The (11-20) surface of FrZnBi (space group P-6m2) (4.7 Å film) was studied in PET-MAD-S 1.6 (machine-learned potential), where its surface energy equals 0.3 J m-2.

A neutral titanium monovacancy (V$_{\mathrm{Ti}}$) in trigonal ZrTiNb$_2$N$_4$ (space group P3m1) (32-atom cell) was studied in r2SCAN+SOC, where its density of electronic states g(E) within roughly 0.4 eV on either side of the Fermi level equals 0.322 states/eV per atom.

A neutral calcium-on-tin antisite (Ca$_{\mathrm{Sn}}$) (8-fold site) in tetragonal CaMg$_4$Sn$_3$ (space group P4/mmm) (32-atom cell, from the pure elements) was studied in hybrid DFT (HSE06) (remark: doubtful: it includes the strain energy of another functional's geometry), where its E$_f$ equals 3.8 eV.

Within hybrid DFT (HSE06), the neutral tellurium self-interstitial (Te$_{\mathrm{i}}$) in monoclinic CdZn$_4$Te$_5$ (space group Cm) (30-atom cell, from the pure elements) (remark: doubtful: it includes the strain energy of another functional's geometry) is found to have an E$_f$ of 2.5 eV.

A neutral lanthanum-on-gold antisite (La$_{\mathrm{Au}}$) (next to 3 Au) in orthorhombic La$_2$Au$_3$Cu (space group Pmm2) (24-atom cell, from the pure elements) was studied in DFT (r2SCAN), where its E$_f$ equals 1.9 eV.

Within hybrid DFT (HSE06), the (11-20) facet of rhombohedral Mg$_2$Cd$_3$S$_4$Se (space group R3m) (8.2 Å film) is found to have a computed bandgap energy of 3.0 eV.

orthorhombic Lu$_2$S$_2$Te (space group Immm) was studied in HISS, where its computed smallest direct gap equals 3.230 eV and its directional harmonic mean hole mass ⟨1/m$_h$*⟩⁻¹ equals 0.332 m_e.

Within HISS, the (11-20) facet of trigonal SrYZn$_2$Ga$_2$ (space group P-3m1) (4.4 Å film) (remark: doubtful) is found to have a work function φ of 3.5 eV.